Calculated properties

DFT (r2SCAN) predicts that As substituting for Se (site 2 of 4) in Ta3RuSe8 [Cm] (1 in 16) has a density of states N(E) averaged over approximately E_F ± 0.4 eV of 0.409 states/eV per atom.